First-principles data

| compound | space group | theory | unit cell dimension a [Å] | unit-cell parameter c [Å] | calculated density [g/cc] | mean distance to the closest neighbouring atom [Å] | distance from cesium to the closest atom in its first coordination shell [Å] | maximum first-shell Cs–neighbour separation r_max [Å] |
|---|---|---|---|---|---|---|---|---|
| tetragonal Cs5CuO2Te | P4/mmm | DFT-r2SCAN | 5.973 | 9.538 | 4.332 | 2.705 | 2.981 | 3.009 |